DFT results

Crystal, Symmetry, Theory, Remark, Electron effective mass m* [m_e]
Cu2ScInS3Te, "P1, No. 1", DFT (PBEsol), -, 0.25
ScInAl2N4, "R-3m, No. 166", SCAN, -, 0.52
Sr2Al7GaS14, P1, optPBE-vdW, -, 0.61
RbLaPbF6, P3, hybrid DFT (HSE06), -, 1.58
Mg2CdZnSe4, "R3m, No. 160", r2SCAN+D3(BJ), -, 0.24
Mg2Hg2ZnS5, "R3m, No. 160", DFT (r2SCAN), -, 0.16
TiSi5C6, "P3m1, No. 156", GFN1-xTB (tight binding), -, 1.42
Sn2HfSiO8, "C2/m, No. 12", DFT (PBEsol), -, 0.30
CaMgTe2, R-3m, PBEsol+D3(BJ), -, 0.29
TiSiO4, Pnc2, PBEsol+U, -, 2.18
ScCuOS, "R-3m, No. 166", hybrid DFT (HSE06), -, 1.22
Sc2AlN3, "Pmmm, No. 47", DFT (r2SCAN), doubtful, 0.27